TASK predicts that interstitial O near the interface of SiO2 on the polar faces of 4H-SiC (5.0 Å into the amorphous SiO2 from interface 2, the C face, (000-1), of 4H-SiC against SiO2, bonded to 2 Si at charge 0, bonded to 2 Si at charge -2) (remark: one site in one model; includes a wider rearrangement of the stack; the defect moves or rebonds away from this site; not converged with the cell's size; its depth differs with its charge; the same calculation in HSE06 missed its lab check) has a (-1/-2) charge transition level above the VBM of 4H-SiC of 1.63 eV.